DFT results

WO₃ in non-crystalline form, reaction W-O + HCl → W-Cl + H-O of one molecule with one W-O bond, at one 1.69 Å bond picked as typical, with the attacked W bonded to 5 O, and the leaving O to 1 W
functional: PBE0-D3(BJ) on r2SCAN+rVV10 geometries
remark: a learned potential made the glass; its cells are open ones, with large voids
calculated band gap at Γ of the host cell before the molecule is added: 4.51 eV
calculated supercell band gap at Γ with the unreacted molecule nearby: 3.82 eV

InGaZnO₄ in non-crystalline form, reaction In-O + H2 → In-H + H-O of one molecule with one In-O bond, at one 2.2 Å bond picked for a low transition state, with the attacked In bonded to 5 O, and the leaving O to 2 Zn and 2 In at angles of 103°, 104° and 105° to the bond
functional: r2SCAN+rVV10
remark: a learned potential made the glass
calculated band gap at Γ of the host cell before the molecule is added: 1.32 eV
calculated supercell band gap at Γ with the unreacted molecule nearby: 1.42 eV

methyl-terminated OSG (SiCOH) with Me/Si ≈ 0.33 (Si₃₀C₁₀O₅₅H₃₀ cell), reaction Si-CH3 + H2S → Si-SH + CH4 of one molecule with one Si-CH3 bond, at one 1.84 Å bond picked for a low transition state, with the attacked Si bonded to 3 O and 1 C, and the leaving C to 3 H and 1 Si at angles of 111°, 111° and 111° to the bond
functional: r2SCAN+rVV10
remark: the glass is a bond-switching model
calculated band gap at Γ of the host cell before the molecule is added: 6.16 eV
calculated supercell band gap at Γ with the unreacted molecule nearby: 4.95 eV
calculated HOMO–LUMO gap of the transition-state cell at Γ: 4.14 eV
calculated zone-center band gap of the reacted supercell: 5.03 eV

Hf₂Si₂O₅N₂ in non-crystalline form, reaction Si-O + HCl → Si-Cl + H-O of one molecule with one Si-O bond, at one 1.62 Å bond picked as typical, with the attacked Si bonded to 4 O, and the leaving O to 1 Si and 2 Hf at angles of 125° and 126° to the bond
functional: PBE0-D3(BJ) on r2SCAN+rVV10 geometries
remark: a learned potential made the glass
calculated band gap at Γ of the host cell before the molecule is added: 5.32 eV

GeS₂ in non-crystalline form, reaction S-S + H2O → S-OH + H-S of one molecule with one S-S bond, at one 2.02 Å bond picked as typical, with the attacked S bonded to 1 S and 1 Ge, and the leaving S to 1 S and 1 Ge at an angle of 105° to the bond
functional: PBE0-D3(BJ) on r2SCAN+rVV10 geometries
remark: a learned potential made the glass
calculated band gap at Γ of the host cell before the molecule is added: 3.00 eV
calculated supercell band gap at Γ with the unreacted molecule nearby: 2.99 eV
calculated zone-center band gap of the reacted supercell: 3.02 eV

amorphous Si4O5N2, reaction Si-N + HBr → Si-Br + H-N of one molecule with one Si-N bond, at one 1.73 Å bond picked as typical, with the attacked Si bonded to 2 O and 2 N, and the leaving N to 3 Si at angles of 107° and 129° to the bond
functional: r2SCAN+rVV10
remark: a learned potential made the glass; the highest of 2 saddles; the attacked bond doesn't fully break
calculated HOMO–LUMO gap of the transition-state cell at Γ: 3.67 eV

amorphous GeSe, reaction Ge-Se + H2 → Ge-H + H-Se of one molecule with one Ge-Se bond, at one 2.52 Å bond picked as typical, with the attacked Ge bonded to 3 Se, and the leaving Se to 2 Ge at an angle of 109° to the bond
functional: PBE0-D3(BJ) on r2SCAN+rVV10 geometries
remark: a learned potential made the glass
calculated band gap at Γ of the host cell before the molecule is added: 1.99 eV
calculated supercell band gap at Γ with the unreacted molecule nearby: 1.98 eV

amorphous ZnSnO3, reaction Sn-O + H2 → Sn-H + H-O of one molecule with one Sn-O bond, at one 2.11 Å bond picked for a low transition state, with the attacked Sn bonded to 6 O, and the leaving O to 1 Zn and 2 Sn at angles of 116° and 133° to the bond
functional: PBE0-D3(BJ) on r2SCAN+rVV10 geometries
remark: a learned potential made the glass; reducing the cations instead may be far more favourable; the molecule falls apart with no barrier
calculated zone-center band gap of the reacted supercell: 2.92 eV

TiO₂ in non-crystalline form, reaction Ti-O + CH3OH → Ti-OCH3 + H-O of one molecule with one Ti-O bond, at one 1.84 Å bond picked for a low transition state, with the attacked Ti bonded to 6 O, and the leaving O to 2 Ti at an angle of 101° to the bond
functional: PBE0-D3(BJ) on r2SCAN+rVV10 geometries
remark: a learned potential made the glass
calculated band gap at Γ of the host cell before the molecule is added: 4.97 eV
calculated supercell band gap at Γ with the unreacted molecule nearby: 4.95 eV
calculated HOMO–LUMO gap of the transition-state cell at Γ: 4.99 eV
calculated zone-center band gap of the reacted supercell: 5.00 eV

Al₃O₃N in non-crystalline form, reaction Al-O + H2 → Al-H + H-O of one molecule with one Al-O bond, at one 1.84 Å bond picked as typical, with the attacked Al bonded to 3 O and 1 N, and the leaving O to 3 Al at angles of 112° and 141° to the bond
functional: PBE0-D3(BJ) on r2SCAN+rVV10 geometries
remark: a learned potential made the glass
calculated band gap at Γ of the host cell before the molecule is added: 5.61 eV

hydrogenated amorphous silicon carbide (a-SiC:H, 42 at.% H, Si₄₀C₄₄H₆₀ cell), reaction Si-CH3 + H2S → Si-SH + CH4 of one molecule with one Si-CH3 bond, at one 1.86 Å bond picked as typical, with the attacked Si bonded to 4 C, and the leaving C to 3 H and 1 Si at angles of 107°, 113° and 114° to the bond
functional: r2SCAN+rVV10
remark: the glass is a bond-switching model
calculated band gap at Γ of the host cell before the molecule is added: 2.84 eV
calculated supercell band gap at Γ with the unreacted molecule nearby: 2.86 eV
calculated zone-center band gap of the reacted supercell: 2.88 eV

silicon-rich hydrogenated amorphous silicon nitride (SiN:H) with 13% H (modelled as Si52N56H16), reaction Si-N + HCl → Si-Cl + H-N of one molecule with one Si-N bond, at one 1.75 Å bond picked as typical, with the attacked Si bonded to 1 H and 3 N, and the leaving N to 3 Si at angles of 108° and 133° to the bond
functional: PBE0-D3(BJ) on r2SCAN+rVV10 geometries
remark: the glass is a bond-switching model; the highest of 2 saddles
calculated HOMO–LUMO gap of the transition-state cell at Γ: 4.05 eV

CaMgSi₂O₆ in non-crystalline form, reaction Si-O + NH3 → Si-NH2 + H-O of one molecule with one Si-O bond, at one 1.6 Å bond picked as typical, with the attacked Si bonded to 4 O, and the leaving O to 1 Si, 1 Mg and 1 Ca at angles of 118° and 144° to the bond
functional: PBE0-D3(BJ) on r2SCAN+rVV10 geometries
remark: a learned potential made the glass
calculated band gap at Γ of the host cell before the molecule is added: 6.59 eV
calculated supercell band gap at Γ with the unreacted molecule nearby: 6.65 eV
calculated zone-center band gap of the reacted supercell: 6.68 eV

amorphous sp²-BN, reaction B-N + HCl → B-Cl + H-N of one molecule with one B-N bond, at one 1.44 Å bond picked for a low transition state, with the attacked B bonded to 3 N, and the leaving N to 3 B at angles of 106° and 112° to the bond
functional: PBE0-D3(BJ) on r2SCAN+rVV10 geometries
remark: the glass is a bond-switching model; the highest of 2 saddles
calculated HOMO–LUMO gap of the transition-state cell at Γ: 4.01 eV

LaAlO₃ in non-crystalline form, reaction La-O + HBr → La-Br + H-O of one molecule with one La-O bond, at one 2.79 Å bond picked for a low transition state, with the attacked La bonded to 6 O, and the leaving O to 4 La at angles of 87°, 127° and 130° to the bond
functional: PBE0-D3(BJ) on r2SCAN+rVV10 geometries
remark: a learned potential made the glass; the molecule falls apart with no barrier; the attacked bond doesn't fully break
calculated zone-center band gap of the reacted supercell: 6.02 eV

Zn₂SiO₄ in non-crystalline form, reaction Si-O + NH3 → Si-NH2 + H-O of one molecule with one Si-O bond, at one 1.64 Å bond picked as typical, with the attacked Si bonded to 4 O, and the leaving O to 1 Si and 2 Zn at angles of 121° and 125° to the bond
functional: PBE0-D3(BJ) on r2SCAN+rVV10 geometries
remark: a learned potential made the glass
calculated band gap at Γ of the host cell before the molecule is added: 4.85 eV
calculated supercell band gap at Γ with the unreacted molecule nearby: 4.89 eV
calculated zone-center band gap of the reacted supercell: 4.94 eV

B- and P-doped silica glass with B:P:Si = 3:2:14 (simulated as Si₂₈B₆P₄O₇₅), reaction Si-O + H2S → Si-SH + H-O of one molecule with one Si-O bond, at one 1.6 Å bond picked for a low product, with the attacked Si bonded to 4 O, and the leaving O to 1 B and 1 Si at an angle of 140° to the bond
functional: PBE0-D3(BJ) on r2SCAN+rVV10 geometries
remark: the glass is a bond-switching model
calculated band gap at Γ of the host cell before the molecule is added: 7.63 eV
calculated supercell band gap at Γ with the unreacted molecule nearby: 6.28 eV
calculated HOMO–LUMO gap of the transition-state cell at Γ: 6.55 eV
calculated zone-center band gap of the reacted supercell: 6.89 eV